DFT results

[ωB97M-V//ωB97X-D3(BJ)] the gas-phase abstraction Sn(CH3)4 + F → Sn(CH2)(CH3)3 + HF: enthalpy of reaction at 298 K = -130.8 kJ/mol, reaction free energy ΔG at 100 °C and 1 bar = -149.2 kJ/mol, reaction free energy ΔG at 200 °C and 1 bar = -154.2 kJ/mol, reaction free energy ΔG at 300 °C and 1 bar = -159.1 kJ/mol, reaction free energy ΔG at 400 °C and 1 bar = -164.1 kJ/mol
[HSE06] alpha-quartz silicon(IV) oxide [P3221], pair made of a vacancy on the O sublattice and a C substitutional on Si, total spin moment of 0 μB in the -2 charge state and 1 μB in the -3 charge state, with a metastable structure in the -2 charge state (remark: it has rearranged away from the named sites; an unsure charge correction): mass-weighted displacement ΔQ between charge states -2 and -3 = 13.50 amu^½ Å, peak atomic displacement for the -2/-3 charge-state pair = 1.67 Å
[r²SCAN] added helium atom in amorphous Ru50Ta50, one cell, maximum saddle on the easiest long-range path, surrounding Ta at 1.97, 2.08, 2.09, 2.52 Å, zero-point energy excluded (remark: not checked against measurements; a site's energy may be too low, if the glass itself settled; for H in metallic glasses such barriers are mostly above the measured ones; a learned potential made the glass): diffusion activation energy = 1.34 eV
[HSE06 ΔSCF on r²SCAN+rVV10 geometries] hydroxylated (-111) surface of monoclinic HfO2 with 2.3 terminal and 2.3 bridging OH groups per nm², Cl atom (bonded to In) of intact adsorbed InCl3, adsorbed at an areal density of 0.76/nm² (remark: its lab check passed, but had no case like this): Cl 2p3/2 binding energy (referenced to the vacuum level of the adsorbate-free surface, calibrated to one measured line) = 203.43 eV
[r²SCAN] added chlorine atom in amorphous Mo2C, in one cell, at the highest saddle of the easiest endless path, with nearby atoms Mo 2.34, Mo 2.39, Mo 2.39, Mo 2.53, C 2.64, Mo 2.87 Å away, without zero-point energy (remark: not checked against measurements; an unconverged hop may be higher; for H in metallic glasses such barriers are mostly above the measured ones; a learned potential made the glass): per-atom activation energy of the permeation coefficient with Cl2 gas as the reference state = 4.09 eV
[PBEsol ΔSCF on r²SCAN+rVV10 geometries] bare Mo(110) slab, C atom (bonded to 3 H and Hf, and to 3 Mo of the surface) of intact adsorbed Hf(MeCp)2Me(OMe), adsorbed at an areal density of 0.65/nm² (remark: not checked against measurements; partly dissociated, with a bond stretched by over 18%; at best metastable, as a reacted form is lower): core-level C 1s binding-energy shift (relative to C bonded to 3 H and Hf in gaseous Hf(MeCp)2Me(OMe), after adding the adsorbate-free surface's work function) = 1.46 eV
[r²SCAN+rVV10] Hf0.5Zr0.5O2 in the tetragonal P42/nmc phase with 6.25% tin substitution on the cation sublattice, lattice-matched to the polar phase's (001) plane under 0% biaxial strain, own minimum-energy orientation, cation disorder from a single Hf15Zr15Sn2O64 SQS (remark: this method missed its lab check): energy difference from the polar Pca2_1 film, E − E_film(Pca2_1) = 53.2 meV per formula unit
[optB88-vdW//rev-vdW-DF2] the reaction Al(N(CH3)2)2(hfac)* → Al(N(CH3)2)(hfac)* + N(CH3)2* on Al/Cu-terminated η2-CuAl(001) (axes b < c < a), hfac: hexafluoroacetylacetonate (remark: this method puts whole depositions too far uphill): energy change of the surface reaction, each species adsorbed on its own = -0.12 eV
[RPBE//rev-vdW-DF2] dissociation of SiHCl3* into SiCl3* and H* on the Si-terminated NbSi2(10-12) surface precovered with 13.7 Si atoms/nm², periodic surface cell of 1.53 square nanometres (remark: the layer has a lower arrangement that the search missed; the surface itself rearranges; the clean surface's value is doubtful): change in transition-state energy from the clean surface, with both energies relative to the gas = 0.41 eV
[ωB97M-V//ωB97X-D3(BJ)] the reactant complex of the gas-phase protolysis TaI5 + HN(CH3)2 → Ta(N(CH3)2)I4 + HI, singlet (remark: not checked against measurements): H(298 K) − ΣH(free reactants, 298 K) = -115.0 kJ/mol
[HSE06] C_i near the Al2O3/4H-SiC(0001) interface, d = 4.0 Å into a-Al2O3, interface 2 (4H-SiC C face, (000-1)), 1Al+2O bonded at charge +2, 5Al bonded at charge -4 (remark: one site in one model; the glass itself may hold the carrier; includes a wider rearrangement of the stack; the defect moves or rebonds away from this site; its depth differs with its charge; this method missed its lab check; includes rebonding): vertical transition level for charge -3 to -4 above the VBM of 4H-SiC = 4.18 eV, Franck-Condon shift in the final state of the -3 → -4 charge transition = 1.40 eV, vertical transition level for charge -4 to -3 above the VBM of 4H-SiC = 0.89 eV, Franck-Condon shift in the final state of the -4 → -3 charge transition = 1.89 eV, mass-weighted displacement ΔQ between charge states -3 and -4 = 11.9 amu^½ Å
[DD-PBE0 on HSE06 geometries] HfZrO4 [Pc], F on O's site next to F on O's site, polar orthorhombic phase, Hf and Zr in alternate (001) planes, charge -1, spin 1/2, on the O site with 1 Hf and 2 Zr at a mean 2.11 Å and the O site with 1 Hf and 2 Zr at a mean 2.11 Å, about C1 symmetry, nucleus: F with 1 Hf at 2.19 Å, 2 Zr at 2.20 to 2.34 Å and 1 O at 2.49 Å, part of the defect, 2.2 Å from the atom with the most spin (remark: this charge is never the stable one): isotropic ¹⁹F hyperfine coupling constant = 48.6 MHz, anisotropic ¹⁹F hyperfine constant b (A∥ = a + 2b) = 31.8 MHz, atomic spin population (Voronoi partitioning) = 0.058 electrons
[r²SCAN] missing aluminum atom near the interface of Al0.5Ga0.5N coherently grown on GaN(0001), 4.1 Å into Al0.5Ga0.5N off interface 1, where GaN presents its Ga face (0001) to Al0.5Ga0.5N, 4×N coordination (remark: one site in one model; a metastable level in HSE06; the defect moves or rebonds away from this site; not converged with the cell's size; the same calculation in HSE06 missed its lab check): (+3/+2) charge transition level above the VBM of GaN = 0.48 eV
[PBEsol] polar orthorhombic Hf0.5Zr0.5O2 (space group 29) with cation-site Lu at 6.25% and compensating O vacancies on 1.56% of the O sublattice, -2% biaxially strained (001) film, disorder represented by a single Hf15Zr15Lu2O63 SQS, concerted polarization flip via Pbcm as the oxygens pass between cations from one side of their plane to the other (remark: not checked against measurements): transition-state energy for polarization switching, relative to the initial polar state = 134.6 meV per formula unit, energy difference between the reversed and initial states at fixed dopant positions = 2.3 meV per formula unit, half the switched polarization along c = 65.8 μC cm⁻²
[PBE0-D3(BJ) on r²SCAN+rVV10 geometries] PSG with a cation fraction P/(P + Si) of 1/9 (model Si32P4O74), reaction P-O + H2S → P-SH + H-O of one molecule with one P-O bond, one site chosen for a low-lying TS, bond length 1.58 Å, attacked P neighbors: 4 O, leaving O neighbors: 1 P + 1 Si, P–O–Si angle: 143° (remark: the same calculation in r2SCAN+rVV10 missed its lab check on reaction energies; the glass is a bond-switching model): E(product) − E(empty glass) − E(free molecule) = -0.12 eV
[rev-vdW-DF2//r²SCAN+rVV10] initially clean Al(100) after adsorption of 0.8 I atoms per nm², reaction 1/2 I2(g) → I(surface), in-plane supercell area: 1.27 nm2 (remark: r2SCAN+rVV10 missed its lab check): coverage-averaged reaction energy, 0 → this coverage = -1.35 eV
[PBE0-D3(BJ)/SMD//B3LYP-D4] the aqueous cleavage of the Ge-Ge bond of Ge(GeH3)3-GeH3 (a cluster model of germanium) by OH⁻ with N(CH3)4⁺, 3 further explicit waters, etchant at 1 mol/L, its parts already together, direct path with no adduct (remark: this method missed its lab check; ωB97M-V's barriers for Ge and SiGe are far above those from measured etch rates): Gibbs energy of activation at 25 °C taken as the largest increase from the reactants or any preceding minimum = 106.8 kJ/mol, log10 of the pseudo-first-order Eyring rate constant per bond in s⁻¹ at 25 °C and 1 mol/L preassociated etchant = -5.9
[PBEsol] ZrO2:(Al,Cl) in the polar Pca2₁ phase, 6.25% cation-site Al and 3.12% anion-site Cl, stress-free, one Zr30Al2O62Cl2 SQS, homogeneous ferroelectric reversal, oxygen shifting across the cation planes via the Pbcm phase (remark: the same calculation in r2SCAN+rVV10 missed its lab check; real films switch at far lower fields): forward-switching intrinsic E_c, from the steepest gradient of the energy–polarization path = 16.0 MV/cm, intrinsic E_c from the steepest slope of the path (backward) = 16.0 MV/cm
[r²SCAN] amorphous In-Ga-Zn-O (In:Ga:Zn = 1:2:1), Zn atom (bonded to 5 O; 2.76 Å from the defect) at interstitial H (charge -1; as a hydroxyl; nearest metals In at 2.5 Å, Zn at 2.6 Å, In at 2.7 Å, In at 2.7 Å and Zn at 2.8 Å) (remark: such values missed their lab check; a learned potential made the glass; it may ionize in a larger cell; metals trap two of the electrons, and in HSE06 such forms are almost never as stable as charge +1; includes a lasting rearrangement of the glass): C_Q(⁶⁷Zn) = 27.5 MHz, η (EFG) = 0.77
[ωB97M-V//ωB97X-D3(BJ)] reaction of Al(CH3O)(CH3)2 with CH3OH to form Al(CH3O)2(CH3) and CH4 in the gas phase: Eckart tunneling correction factor for the highest transition state at 100 °C = 1, Eckart tunneling correction factor for the highest transition state at 200 °C = 1, Eckart tunneling correction factor for the highest transition state at 300 °C = 1, Eckart tunneling correction factor for the highest transition state at 400 °C = 1
[LAK on r²SCAN geometries] amorphous InGaO_x (In/Ga = 1/1), Ga atom (bonded to 5 O; 3.47 Å from the defect) at an O vacancy holding one H (charge -1; as H on metal; the missing O was bonded to 2 In and 2 Ga; nearest metals Ga at 2.3 Å, In at 2.3 Å, Ga at 2.5 Å, In at 2.7 Å and Ga at 2.8 Å) (remark: such values missed their lab check; a learned potential made the glass; it may ionize in a larger cell; metals trap two of the electrons, and in HSE06 such forms are almost never as stable as charge +1): ⁷¹Ga NMR quadrupolar coupling parameter C_Q = -8.5 MHz
[r²SCAN on PBEsol geometries] Ir [Fm-3m], randomly placed Sn atoms on Ir sites, 5.8 per 100 lattice sites: electronic density of states at the Fermi energy, N(E_F) = 0.85 states/(eV atom)
[r²SCAN with a full core hole] amorphous GaZnO_x (Ga/Zn = 1/2), O atom (neighbours Ga at 1.92 Å (which has 4 O), Zn at 1.99 Å (4 O), Zn at 2.00 Å (4 O), Zn at 2.01 Å (4 O)), defect-free, melt-quenched sample 7, broadened by 1 eV, energy scale aligned to the experimental peak of ZnO (remark: such values missed their lab check; a learned potential made the glass): rising-edge energy at 0.25 Mb in the O K-edge absorption spectrum = 532.50 eV, O K-edge absorption centroid position in the 528–548 eV window = 538.85 eV, X-ray absorption peak energy E_p (O K edge, 1st of 3 peaks) = 534.5 eV, E_peak (O K-edge XAS, 2nd of 3 peaks) = 537.2 eV, O K-edge absorption peak energy (3rd of 3 peaks) = 540.7 eV
[HSE06] β-Ga2O3 [C2/m], Be on Ga's site next to Ti on Ga's site, in its lowest form at each charge (remark: the supercell may bias an open shell's anisotropy; not checked against measurements): lowest principal value of the defect elastic dipole, q = +1, Fermi energy at the valence-band maximum (expansion positive) = -7.7 eV, middle principal elastic dipole moment at charge +1, Fermi level at VBM (sign convention: positive expands the crystal) = -7.3 eV, highest principal component of the elastic dipole tensor, P_max (charge state +1, Fermi level at the valence band maximum, positive for expansion of the host) = -3.3 eV
[HSE06] Si3N4 on the polar faces of GaN, Si atom (bonded to 2 N at 1.64 to 1.66 Å and 1 Si at 2.26 Å; 1.7 Å from the defect's centre; 4.6 Å into the amorphous Si3N4 from the interface at the Ga face (0001) of GaN) at an N vacancy (charge +1; 5.1 Å into the amorphous Si3N4 from the interface at the Ga face (0001) of GaN) in a stack (remark: one small model of the interface; includes a wider rearrangement of the stack; atoms move off their sites; a lower structure may be missing): IAO atomic charge of silicon in the electronic ground state = 1.04 e
[TASK on r²SCAN+rVV10 geometries] 2H-MoTe2:Sb (P63/mmc, [Sb] = 5.4×10²⁰ cm⁻³, 2.08% of Te sites), bulk layered host at its undoped r2SCAN+rVV10 lattice constants, regularly spaced neutral dopants, without spin-orbit effects (remark: not checked against measurements): doping-induced valence band edge shift (aligned at the host cores) = 0.078 eV, spectral weight P_Km(k) of the valence band edge state = 90 %, projection of the VBM state onto Sb = 4.8 %, ΔE_C on doping (host-core aligned) = 0.021 eV, spectral weight retained by the conduction band edge = 98 %, percentage contribution of antimony to the conduction band minimum (CBM) = 0.3 %
[r²SCAN+rVV10] amorphous Si2N2O surface carrying 1.7 NH2, 3.4 OH and 3.4 NH per nm², with 6.8 HCl per nm² adsorbed, reaction HCl(g) → HCl(surface, split or whole), in-plane supercell area: 1.18 nm2 (remark: not checked against measurements; a rebuilt layer, which a real surface needn't reach; its edge-sharing tetrahedra may be unusually reactive; one patch of a glass that a learned potential made; the starting surface has a lower form): coverage-averaged reaction energy, 0 → this coverage = -1.13 eV, incremental reaction energy, averaged from 5.1 per nm² up to this coverage = -0.80 eV
[harmonic transition-state theory on RPBE//rev-vdW-DF2] elementary step Rh(acac)(CO)2* → Rh(CH3C(O)CHC(CH2)O)(CO)2* + H* on Zn-precovered Rh(111) (15.9 Zn/nm²), 1.57 nm² cell, acac: acetylacetonate (remark: may be too fast, as any rise to the separated fragments isn't counted): log10 of the reaction probability per incident gas molecule at 300 °C = -26.7
[DD-r²SCAN] wurtzite gallium mononitride [P63mc], pair made of a Li substitutional on Ga and a B substitutional on Ga, total spin moment of 1 μB in the +1 charge state and 0 μB in the 0 charge state, with a metastable structure in the +1 charge state (remark: the same atoms are lower as another defect; from an extrapolated curve; such barriers missed their lab check, and real ones can be far lower): Marcus-theory energy barrier to electron capture, initial charge +1 = 2.00 eV, classical hole-capture energy barrier from the crossing of the configuration-coordinate curves, initial charge 0 = 0.00 eV, activation barrier for capture of a hole at charge 0, Marcus model = 0.01 eV
[DD-PBE0 on HSE06 geometries] hafnon (hafnium(IV) silicate), Co substitutional on Hf, charge 0, spin 5/2, about Cs symmetry, nucleus: Hf with 8 O at 2.08 to 2.28 Å, 3.84 Å from the atom with the most spin: atomic spin population (Voronoi partitioning) = -0.010 electrons
[HISS] near-interface oxygen vacancy in a-La2O3/a-SiO2, distance to interface 2 = 4.0 Å, in a-La2O3, La coordination number 4 (remark: one site in one model; the glass itself may hold the carrier; the defect moves or rebonds away from this site; not converged with the cell's size; a lower structure may be missing; the same calculation in HSE06 missed its lab check): trap energy E_T − E_V for the +2/0 transition, with respect to the a-La2O3 valence band = 4.81 eV
[r²SCAN+rVV10] rocksalt-structured AlN with 25% of its cation sites taken by Mg and 25% by Ge, fully relaxed Al24Mg12Ge12N48 supercell, one special quasi-random structure: CN_eff(N) = 5.8, mean interatomic distance from N to its bonded neighbors = 2.054 Å